Calculations on LaPd₂Ge₂(100) (space group I4/mmm) (8.7 Å thick) with DFT (r2SCAN) yield a work function of 4.0 eV.

With DFT (PBEsol), we obtain for ordered Ba₀.₅Sr₀.₅HfO₃ (space group I4̄2m) (remark: doubtful) a hole mass (harmonic mean over directions) of 1.567 m_e.

With PET-MAD-S 1.6 (machine-learned potential), we obtain for CrNbC₂(112̄0) (space group P6̄m2) (8.7 Å thick) a surface energy of 2.9 J/m2.

With DFT (PBEsol), we obtain for Si₂CGe(100) (space group Pmn2₁) (3.4 Å thick) an electron affinity of 4.1 eV.

Calculations on InGa2Al2N5 (space group Cm) with r²SCAN+rVV10 (remark: doubtful) yield a hole mass (harmonic mean over directions) of 1.006 m_e.

Calculations on a sheet of Bi2InSbTe6 (space group Cm) (2 layers) with PBE+D3(BJ) yield a calculated band gap of 0.4 eV.

With DFT (PBEsol), we obtain for a neutral Vac_{Cu} center (site 1 of 2) in MgCu₂GeTe₄ (space group I4̄) (calculated in a cell of 32 atoms) a calculated gap between filled and empty levels of 0.000 eV.

Calculations on ordered In₀.₅Ga₀.₂₅Al₀.₂₅Sb (space group P1) with DFT (PBE) yield a calculated gap between filled and empty levels of 0.000 eV.

Calculations on α-quartz GeO₂(0001) (7.6 Å thick) with PBE0@PBE yield a calculated smallest direct gap of 5.401 eV. Measurements on bulk GeO2 (hexagonal, quartz type, P3121) find a band gap of 6.6 eV.

Calculations on a Hf_{Zr} center in ZrCuSi₂ (space group P4/nmm) (25% Hf doping) with DFT (PBEsol) yield a density of states within about 0.4 eV of the Fermi level of 0.374 states/eV per atom.

With DFT (PBEsol), we obtain for ordered Cd₀.₅Zn₀.₅In₂O₄ (space group F4̄3m) a calculated widest gap near the Fermi level of 1.113 eV and a calculated gap between filled and empty levels of 1.113 eV.

With DFT (r2SCAN), we obtain for HfTa₄C₅ (space group R3̄m) a lattice constant a of 3.180 Å and a lattice constant c of 38.87 Å.

With DFT (PBE), we obtain for ordered Fe₂Al₀.₅Ga₀.₅O₄ (space group F4̄3m) a calculated band gap of 0.0 eV.

Calculations on ordered In₀.₅Ga₀.₅Se₀.₅Te₀.₅ (space group P3m1) with DFT-LDA (remark: doubtful: it includes the strain energy of another functional's geometry) yield a formation energy of -0.4 eV/atom.

With PW91, we obtain for PtCoO₂ delafossite(112̄0) (8.4 Å thick) (remark: doubtful: it includes the strain energy of another functional's geometry) a surface energy of 1.7 J/m2.

With LAK, we obtain for ordered Sc₀.₂₅In₀.₇₅N (space group Pm3̄m) a shear modulus (Hill average) of 103.0 GPa, a Young's modulus (Hill average) of 258.0 GPa, an energy of mixing from InN and ScN in the Fm-3m structure of 46.57 meV/atom, a Poisson's ratio (Hill average) of 0.252, a longitudinal speed of sound in a polycrystal of 6.537 km/s and a transverse speed of sound in a polycrystal of 3.765 km/s.